First-principles data

rev-vdW-DF2 predicts that a two-dimensional (2D) nanosheet of NaSbSeTe has a valence band maximum below the vacuum level of 4.97 eV. DFT-PBEsol gives a two-dimensional (2D) nanosheet of ordered W₀.₅Mo₀.₅S₁.₇₅Se₀.₂₅ (+0.5% biaxial strain in its plane) (remark: doubtful) a valence band maximum below the vacuum level of 5.67 eV. DFT-PBE gives a two-dimensional (2D) nanosheet of MoSeTe (remark: doubtful) a valence band maximum below the vacuum level of 4.78 eV. DFT (LDA) gives a two-dimensional (2D) nanosheet of AlBP₂ a valence band maximum below the vacuum level of 5.47 eV.